We ran RPBE//rev-vdW-DF2 on Hhfac adsorbed on Al-terminated θ-CuAl2(001) (Hhfac: hexafluoroacetylacetone (enol)) (remark: the same calculation in rev-vdW-DF2 missed its lab check on binding energies) and found that its harmonic free energy of adsorption at 10 Pa (200 °C) is 0.09 eV, its harmonic free energy of adsorption at 10 Pa (300 °C) is 0.40 eV and its harmonic free energy of adsorption at 10 Pa (400 °C) is 0.71 eV.
We ran rev-vdW-DF2 on Si(CH3)3(OH) adsorbed on the Mo(110) surface (remark: this method missed its lab check on binding energies) and found that its harmonic free energy of adsorption at 10 Pa (200 °C) is 0.24 eV, its harmonic free energy of adsorption at 10 Pa (300 °C) is 0.49 eV and its harmonic free energy of adsorption at 10 Pa (400 °C) is 0.74 eV.